Simulation summary

TiSi2(111) [Fddd] deposited on ZnSb2O6(100) / r²SCAN+rVV10 / shortest nearest-neighbour distance across the interface: 1.62 Å / interface dipole potential: -1.51 eV
WO3(001) deposited on Bi2SiO5(100) / r²SCAN+rVV10 / shortest nearest-neighbour distance across the interface: 2.06 Å / interface dipole potential: 0.204 eV